DFT results

We ran DFT-PBE on NiCoAl2 (space group R3m, No. 160) and found that its mean Fermi velocity is 2.198 10⁵ m/s, its spin polarisation near the Fermi level is -47.09 %, its largest spin moment on one atom is 1.311 μB, its Drude plasma energy (mean over directions) is 5.153 eV, its Drude plasma energy (in the basal plane) is 5.189 eV and its Drude plasma energy (along c) is 5.079 eV. We ran DFT-PBEsol on L12 Ni3Ge and found that its mean Fermi velocity is 1.627 10⁵ m/s. When ZnAl (space group Fd-3m, No. 227) is calculated with WC, the mean Fermi velocity is 13.49 10⁵ m/s. We ran DFT (r2SCAN) on L12 Pd3Au (space group Pm-3m, No. 221) ((110) plane strained biaxially by +2%) (remark: doubtful) and found that its mean Fermi velocity is 2.685 10⁵ m/s. We ran DFT (LDA) on AgGaOTe (space group R3m, No. 160) (remark: doubtful) and found that its mean Fermi velocity is 6.522 10⁵ m/s. We ran DFT (r2SCAN) on NbN (space group Fm-3m) and found that its mean Fermi velocity is 9.201 10⁵ m/s. When MnPtGa2 (space group Fm-3m, No. 225) (at the lattice parameters of MnCoGa2) is calculated with rSCAN, the mean Fermi velocity is 3.156 10⁵ m/s and the largest spin moment on one atom is 2.540 μB. We ran DFT (r2SCAN) on HfN (hafnium nitride) (space group P63/mmc, No. 194) (+2.4% [0001] uniaxial strain) (remark: doubtful) and found that its mean Fermi velocity is 5.145 10⁵ m/s. When GeC (germanium carbide) (space group P-6m2, No. 187) is calculated with DFT-PBEsol, the mean Fermi velocity is 10.13 10⁵ m/s and the energy relative to the Cm structure is 813.3 meV/atom. When CdIn (space group Pmmn, No. 59) (-4.5% biaxial strain in (001), no Poisson relaxation) is calculated with DFT-PBE (remark: doubtful), the mean Fermi velocity is 12.61 10⁵ m/s. We ran DFT (LDA) on L1₁-ordered PtCu and found that its mean Fermi velocity is 7.495 10⁵ m/s. When ZrSe (space group P63/mmc, No. 194) is calculated with DFT (LDA) (remark: doubtful), the mean Fermi velocity is 3.815 10⁵ m/s. We ran r2SCAN+rVV10 on Ag2CuSn (space group P3m1, No. 156) (2.5 GPa) (remark: doubtful) and found that its mean Fermi velocity is 9.575 10⁵ m/s. When ZnGePSb (space group Pmm2) (on the lattice of ZnSiPSb) is calculated with revPBE, the mean Fermi velocity is 3.817 10⁵ m/s. We ran PBEsol+SOC on GdIn (space group Pm-3m, No. 221) and found that its mean Fermi velocity is 2.307 10⁵ m/s and its largest spin moment on one atom is 6.886 μB. We ran DFT-PBEsol on AgAs3 (space group Pm-3m) (remark: doubtful) and found that its mean Fermi velocity is 6.378 10⁵ m/s.